Computed values

amorphous mixed oxide of indium, gallium and zinc in the atomic proportions 1:4:1, O atom (bonded to 1 In and 2 Ga; 2.82 Å from the defect) at interstitial H (charge -1; as H on metal; nearest metals Ga at 1.6 Å, Zn at 2.5 Å, Ga at 2.7 Å, In at 2.9 Å and In at 3.3 Å) / LAK on r2SCAN geometries (remark: such values missed their lab check; a learned potential made the glass; usually not the lowest form at this charge) / C_Q(¹⁷O): 5.07 MHz